Calculated properties

HSE06 on r2SCAN+rVV10 geometries predicts that Pbca ZrO2 doped with 6.25% Sc on the cation sublattice, with 1.56% charge-compensating plus 1.56% uncompensated vacancies on the O sublattice (fully relaxed, single Zr30Sc2O62 SQS) (remark: not checked against measurements) has an energy relative to the polar Pca21 phase of -2.6 meV per formula unit.
r2SCAN+rVV10 predicts that antipolar orthorhombic HfO2 (Pbca) with 12.5% of the cations replaced by Sc and 6.25% of the anions by F (fully relaxed, single Hf28Sc4O60F4 SQS) (remark: not checked against measurements) has an energy relative to the polar Pca21 phase of -15.6 meV per formula unit.
r2SCAN gives the nonpolar orthorhombic Pbcn polymorph of HfO2 at an Mg cation fraction of 6.25% and a compensating O-vacancy site fraction of 3.12% (fully relaxed, single Hf30Mg2O62 SQS) (remark: not checked against measurements) an energy relative to the polar Pca21 phase of 55.5 meV per formula unit.
HSE06 on r2SCAN+rVV10 geometries gives tetragonal (P42/nmc) HfO2 with Si on 9.38% of the cation sites (stress-free, one quasi-random Hf29Si3O64 cell) (remark: the same calculation in r2SCAN+rVV10 missed its lab check; the polar phase is strongly distorted; the tetragonal cell is distorted, and is tetragonal only on average) an energy relative to the polar Pca21 phase of -48.3 meV per formula unit.
HSE06 on r2SCAN+rVV10 geometries gives layer-doped antipolar Pbca HfO2 (25% Zr on a cation basis, filling in turn neighboring cation planes whose normal is the polar phase's b axis) (fully relaxed Hf24Zr8O64 supercell) (remark: not checked against measurements) an energy relative to the polar Pca21 phase of -12.0 meV per formula unit.
HSE06 on r2SCAN+rVV10 geometries gives monoclinic ZrO2 (P21/c) alloyed with Ga and Nb at 6.25% and 6.25% of the metal sites, respectively (fully relaxed, single Zr28Ga2Nb2O64 SQS) (remark: not checked against measurements) an energy relative to the polar Pca21 phase of -57.7 meV per formula unit.
r2SCAN+rVV10 predicts that monoclinic P21/c-phase ZrO2 containing Ce on 12.5% of the cation sites, with the dopants filling one cation plane and then the adjacent one, normal to the polar phase's c axis (fully relaxed Zr28Ce4O64 supercell) (remark: not checked against measurements) has an energy relative to the polar Pca21 phase of -7.5 meV per formula unit.
HSE06 on r2SCAN+rVV10 geometries predicts that the nonpolar orthorhombic Pbcn polymorph of HfO2 at an La cation fraction of 12.5% and a compensating O-vacancy site fraction of 3.12% (fully relaxed, single Hf28La4O62 SQS) (remark: not checked against measurements) has an energy relative to the polar Pca21 phase of 27.7 meV per formula unit.
r2SCAN+rVV10 gives Te-doped m-Hf0.5Zr0.5O2 (P21/c), 12.5 cat% Te (fully relaxed, single Hf14Zr14Te4O64 SQS) (remark: not checked against measurements) an energy relative to the polar Pca21 phase of -34.9 meV per formula unit.
HSE06 on r2SCAN+rVV10 geometries gives antipolar orthorhombic (Pbca) ZrO2 with Ga on 3.12% of the cation sites, Sc on 3.12% of the cation sites and compensating vacancies on 1.56% of the O sites (stress-free, one quasi-random Zr30GaScO63 cell) (remark: not checked against measurements) an energy relative to the polar Pca21 phase of -1.0 meV per formula unit.
r2SCAN gives tetragonal (P42/nmc) ZrO2 with Sr on 6.25% of the cation sites and compensating vacancies on 3.12% of the O sites (stress-free, one quasi-random Zr30Sr2O62 cell) (remark: the same calculation in r2SCAN+rVV10 missed its lab check) an energy relative to the polar Pca21 phase of -7.7 meV per formula unit.
HSE06 on r2SCAN+rVV10 geometries predicts that antipolar orthorhombic (Pbca) ZrO2 (stress-free) (remark: not checked against measurements) has an energy relative to the polar Pca21 phase of -7.4 meV per formula unit.
PBEsol predicts that tetragonal P42/nmc HfO2 co-doped with Y on 12.5% of cation sites and F on 6.25% of anion sites (fully relaxed, single Hf28Y4O60F4 SQS) (remark: the same calculation in r2SCAN+rVV10 missed its lab check; the tetragonal cell is distorted, and is tetragonal only on average) has an energy relative to the polar Pca21 phase of 32.1 meV per formula unit.
LDA gives tetragonal (P42/nmc) Hf0.5Zr0.5O2 with La on 18.8% of the cation sites and compensating vacancies on 4.69% of the O sites (stress-free, one quasi-random Hf13Zr13La6O61 cell) (remark: the same calculation in r2SCAN+rVV10 missed its lab check; the polar phase is strongly distorted; the tetragonal cell is distorted, and is tetragonal only on average; nearer to cubic than to tetragonal) an energy relative to the polar Pca21 phase of -79.9 meV per formula unit.
PBEsol predicts that antipolar orthorhombic Hf0.5Zr0.5O2 (space group Pbca) in which aluminum and yttrium substitute for 3.12% and 3.12% of the cations, respectively, and 1.56% of the oxygen sites are left empty to compensate (fully relaxed, single Hf15Zr15AlYO63 SQS) (remark: not checked against measurements) has an energy relative to the polar Pca21 phase of -14.0 meV per formula unit.
LDA predicts that Ca-doped monoclinic Hf0.5Zr0.5O2 (P21/c) with 3.12% of cation sites doped, charge-compensating O vacancies on 1.56% of O sites and uncompensated O vacancies on a further 1.56% (fully relaxed, single Zr16Hf15CaO62 SQS) (remark: not checked against measurements) has an energy relative to the polar Pca21 phase of -28.8 meV per formula unit.
r2SCAN+rVV10 predicts that the tetragonal (P42/nmc) phase of ZrO2 doped with Sb on 12.5% of cation sites, with 3.12% of the O sites vacant for charge compensation (fully relaxed, single Zr28Sb4O62 SQS) (remark: this method missed its lab check; the tetragonal cell is distorted, and is tetragonal only on average) has an energy relative to the polar Pca21 phase of -26.9 meV per formula unit.
r2SCAN+rVV10 predicts that the tetragonal (P42/nmc) phase of HfO2 doped with Ca on 3.12% of cation sites, with 1.56% of the O sites vacant for charge compensation (fully relaxed, single Hf31CaO63 SQS) (remark: this method missed its lab check) has an energy relative to the polar Pca21 phase of 57.4 meV per formula unit.
LDA predicts that baddeleyite-type (P21/c) Hf0.5Zr0.5O2 with Ge substituting 3.12% of the cations and uncompensated vacancies on 3.12% of the O sites (fully relaxed, single Zr16Hf15GeO62 SQS) (remark: not checked against measurements) has an energy relative to the polar Pca21 phase of -43.5 meV per formula unit.
r2SCAN predicts that monoclinic (P21/c) ZrO2 with La on 3.12% of the cation sites, Y on 3.12% of the cation sites and compensating vacancies on 1.56% of the O sites (stress-free, one quasi-random Zr30LaYO63 cell) (remark: not checked against measurements) has an energy relative to the polar Pca21 phase of -32.7 meV per formula unit.
HSE06 on r2SCAN+rVV10 geometries gives tetragonal P42/nmc HfO2 co-doped with Sc on 6.25% of cation sites and F on 3.12% of anion sites (fully relaxed, single Hf30Sc2O62F2 SQS) (remark: the same calculation in r2SCAN+rVV10 missed its lab check) an energy relative to the polar Pca21 phase of 72.9 meV per formula unit.
HSE06 on r2SCAN+rVV10 geometries predicts that tetragonal (P42/nmc) HfO2 with Ce on 6.25% of the cation sites, with the dopants filling adjacent cation planes in turn, normal to the polar phase's b axis (stress-free, Hf30Ce2O64 cell) (remark: the same calculation in r2SCAN+rVV10 missed its lab check) has an energy relative to the polar Pca21 phase of 65.6 meV per formula unit.
r2SCAN predicts that tetragonal P42/nmc HfO2 co-doped with Ta on 3.12% of cation sites and N on 1.56% of anion sites (fully relaxed, single Hf31TaO63N SQS) (remark: the same calculation in r2SCAN+rVV10 missed its lab check; the tetragonal cell is distorted, and is tetragonal only on average) has an energy relative to the polar Pca21 phase of 74.1 meV per formula unit.
r2SCAN gives monoclinic (P21/c) Hf0.5Zr0.5O2 with Sc on 12.5% of the cation sites and Ta on 12.5% of the cation sites (stress-free, one quasi-random Hf12Zr12Sc4Ta4O64 cell) (remark: not checked against measurements) an energy relative to the polar Pca21 phase of -56.7 meV per formula unit.
PBEsol gives antipolar orthorhombic (Pbca) Hf0.5Zr0.5O2 with Y on 3.12% of the cation sites, Sc on 3.12% of the cation sites and compensating vacancies on 1.56% of the O sites (stress-free, one quasi-random Hf15Zr15YScO63 cell) (remark: not checked against measurements) an energy relative to the polar Pca21 phase of -10.5 meV per formula unit.
LDA predicts that (Gd, Nb):ZrO2, antipolar orthorhombic Pbca, Gd/(all cations) = 6.25%, Nb/(all cations) = 6.25% (fully relaxed, single Zr28Gd2Nb2O64 SQS) (remark: not checked against measurements) has an energy relative to the polar Pca21 phase of -12.8 meV per formula unit.
HSE06 on r2SCAN+rVV10 geometries gives tetragonal (P42/nmc) HfO2 with Ni on 3.12% of the cation sites and compensating vacancies on 1.56% of the O sites (stress-free, one quasi-random Hf31NiO63 cell) (remark: the same calculation in r2SCAN+rVV10 missed its lab check; the tetragonal cell is distorted, and is tetragonal only on average) an energy relative to the polar Pca21 phase of 56.5 meV per formula unit.
r2SCAN predicts that gadolinium–cerium co-doped tetragonal Hf0.5Zr0.5O2 (P42/nmc), on 6.25% and 3.12% of cation sites respectively, with 1.56% of O sites vacant as compensation (fully relaxed, single Zr15Hf14Gd2CeO63 SQS) (remark: the same calculation in r2SCAN+rVV10 missed its lab check) has an energy relative to the polar Pca21 phase of 17.8 meV per formula unit.
r2SCAN+rVV10 predicts that Y,Ta:HfO2, orthorhombic Pbcn, 12.5% Y + 12.5% Ta on cation sites (fully relaxed, single Hf24Y4Ta4O64 SQS) (remark: not checked against measurements) has an energy relative to the polar Pca21 phase of 46.5 meV per formula unit.
HSE06 on r2SCAN+rVV10 geometries gives lanthanum–germanium co-doped tetragonal Hf0.5Zr0.5O2 (P42/nmc), on 6.25% and 3.12% of cation sites respectively, with 1.56% of O sites vacant as compensation (fully relaxed, single Zr15Hf14La2GeO63 SQS) (remark: the same calculation in r2SCAN+rVV10 missed its lab check) an energy relative to the polar Pca21 phase of -11.4 meV per formula unit.
LDA gives vacancy-compensated Be-doped Hf0.5Zr0.5O2 (monoclinic, P21/c) with 9.38% Be on cation sites and 4.69% vacancies on O sites (fully relaxed, single Zr15Hf14Be3O61 SQS) (remark: not checked against measurements) an energy relative to the polar Pca21 phase of -46.7 meV per formula unit.
LDA gives antipolar orthorhombic (Pbca) Hf0.5Zr0.5O2 with Y on 6.25% of the cation sites, compensating vacancies on 1.56% of the O sites and uncompensated vacancies on 1.56% of the O sites (stress-free, one quasi-random Hf15Zr15Y2O62 cell) (remark: not checked against measurements) an energy relative to the polar Pca21 phase of -10.5 meV per formula unit.